Crystal; System; Method; Remark; ΔZPE of the transition state relative to the separated reactants [eV]; ZPE correction to E_ads before reaction [eV]; Zero-point contribution to the reaction energy, referenced to the separated reactants and taken to the product [eV]
Ge(111) capped by a monolayer of H, one on each topmost Ge; etch step I(g) → I (on its neighbour Ge), with the surface's Ge-Ge (the named bond) parted, which frees GeI3 (the first reaction of I• near the Ge-Ge back bond of (*Ge)GeI3), 1.25 nm² cell; r2SCAN+rVV10; without the halogen atom's spin-orbit coupling; -0.01; 0.01; 0.01